Computed values

I-42d AgGaS2(110) on Pnma SrCaGe(001); r²SCAN+rVV10; work of separation: 1.32 J/m²; shortest distance across: 2.50 Å; interface dipole: 2.92 eV
Sb (0001) bonded to CoSi (110); r²SCAN+rVV10; work of separation: 0.79 J/m²; work of adhesion (at most twice the metal's surface energy): 0.60 J/m²; contact angle: 0 degrees; spacing: 1.87 Å
rhombohedral Ba3V2O8 (0001)/trigonal SnSe2 (0001) stack; r²SCAN+rVV10; work of separation: 0.25 J/m²; shortest distance across: 3.43 Å; interface dipole: -0.78 eV
tetragonal K2HgO2 (001)/cubic RbH (100) stack; r²SCAN+rVV10; work of separation: 0.19 J/m²; shortest distance across: 2.75 Å; interface dipole: -0.51 eV
Au (001) bonded to Co-terminated CoSi (111); r²SCAN+rVV10; work of separation: 2.62 J/m²; work of adhesion (at most twice the metal's surface energy): 2.62 J/m²; spacing: 1.45 Å
orthorhombic Ba2ZnBi2 (011)/InSe (0001) [P-6m2] stack; r²SCAN+rVV10; work of separation: 0.32 J/m²; shortest distance across: 2.46 Å; interface dipole: -0.80 eV
V (110) bonded to K-terminated KMgF3 (001); r²SCAN+rVV10 (remark: this method failed a lab check: a work of adhesion's change between two substrates); work of separation: 0.39 J/m²; work of adhesion (at most twice the metal's surface energy): 0.39 J/m²; contact angle: 150 degrees
hexagonal NbAu2 (10-10)/trigonal Te (10-10) stack; r²SCAN+rVV10 (remark: this method failed a lab check: work of separation); work of separation: 2.71 J/m²